DFT results

Q: What does HSE06 give for the (100) surface of TaFe2Pt [I-4m2] (t_film = 5.6 Å) (remark: doubtful: it includes the strain energy of another functional's geometry)?
A: The γ_surf is 2.42 J/m².

Q: What does MEAM (force field) give for the (100) surface of Pt7Ni4 [P-1] (t_film = 4.5 Å)?
A: The γ_surf is 2.03 J/m².

Q: What does HSE06 give for the Mo_{Zn} defect in zinc silicate phase II (1 of 16 replaced)?
A: The substitutional energy is 3.41 eV.

Q: What does r²SCAN give for Ga7PAs6 [R3m]?
A: The unit-cell edge length a is 3.985 Å and the unit-cell parameter c is 68.32 Å.

Task: estimate the r²SCAN result for the neutral Ar_{i} defect in LiRhSe2 [P-3m1] (36-atom simulation cell).
Answer: maximum atomic displacement in the host lattice 0.549 Å

Q: What does PBEsol give for Li substituting for Mo in MoP2 [Cmc21] (1 in 12)?
A: The substitutional energy is 2.35 eV.

Q: What does HSE06 give for Sr3SSe2 [P-3m1]?
A: The V/N is 29.7 A^3/atom.

Task: estimate the vdW-DF2 result for the (10-11) surface of Ti2N (dititanium nitride) [P-31m] (t_film = 6.5 Å).
Answer: calculated bandgap energy 0.00 eV